r²SCAN predicts that Cs2Sn2BrCl5 (I4/mmm) has a conduction-band effective mass of 0.16 m₀.
HSE06@PBE gives SnZrS3Se (P3m1) (+0.75% uniaxial strain parallel to [1-100]) a computed Eg (direct) of 2.161 eV.
MACE-MPA-0 (machine-learned potential) gives Al3GaEu2 (R-3m) an E_f of -0.5 eV per atom.
PBEsol gives a sheet of Al4TeSe2S a conduction-band effective mass of 0.45 m₀.
PBEsol predicts that LiAgO (P4/mmm) has a lowest optical phonon frequency at Γ (imaginary shown as negative) of 46.64 1/cm.
WC predicts that HfTiSe2Te2 (Pm) (remark: doubtful: it includes the strain energy of another functional's geometry) has an E_f of -1.0 eV per atom.
PW91 gives MoHfN2 (P-3m1) a ⟨vF⟩ of 3.763 10⁵ m/s.
LDA gives GeWSe4 (P2/m) an electronic DOS in a window of about ±0.2 eV centered on the Fermi energy of 0.372 states/eV per atom.